## undercoordinated Si atom with three O neighbours near the interface of 4H-SiC/SiO2 on the polar faces of the 4H-SiC, 4.6 Å into the amorphous SiO2 from interface 1, the Si face, (0001), of 4H-SiC against SiO2, total charge 0, reaction: Si• + H2S → Si-SH + H
r2SCAN + harmonic transition-state theory results
remark: one path at one site in one model; only H's modes are counted; no tunnelling; not checked against measurements
kinetic isotope effect on the forward rate, hydrogen over deuterium (at 125 °C): 4.5
kinetic isotope effect on the forward rate, hydrogen over deuterium (at 400 °C): 2.4
kinetic isotope effect on the reverse rate, hydrogen over deuterium (at 125 °C): 1.4
kinetic isotope effect on the reverse rate, hydrogen over deuterium (at 400 °C): 1.4